compound  symmetry  case  functional  remark  lattice thermal conductivity at 200 K [W/(m K)]  lattice thermal conductivity at 400 K [W/(m K)]  lattice thermal conductivity at 600 K [W/(m K)]
3C-SiC  F-43m  Cd on C's site, charge +1, 3 unpaired electrons, no free-carrier scattering, 1e20 defects/cm³  PBEsol (partly with r2SCAN force constants) + T-matrix and Boltzmann transport  the same calculation in r2SCAN missed its lab check on dopants that give free carriers; the defect's scattering is probably a little low; leaves out scattering by the defect's spin or reorientation; may not be converged in the phonon mesh; from a small supercell, whose images affect the defect strongly  203  139  105